Calculated properties

[r2SCAN] V2Ru3Si in Cmmm: volume per atom = 13 Å3/atom
[r2SCAN+rVV10] BaHfS3 in P63/mmc: volume per atom = 25 Å3/atom
[r2SCAN] rhombohedral Cu₃LuS₃ in R-3, No. 148: volume per atom = 17 Å3/atom
[r2SCAN+rVV10] rhombohedral Ca₃SnTe₄ in R-3m, No. 166: volume per atom = 32 Å3/atom
[r2SCAN] tetragonal AsGd₂O₅ in P4/n, No. 85: volume per atom = 13 Å3/atom
[HSE06] tetragonal Cd₃Mg₂S₄Se in I-4m2, No. 119: volume per atom = 25 Å3/atom
[r2SCAN+rVV10] half-Heusler BiNdPd: volume per atom = 26 Å3/atom
[r2SCAN+rVV10] orthorhombic N₆WZr₃ in Cmc2₁, No. 36: volume per atom = 12 Å3/atom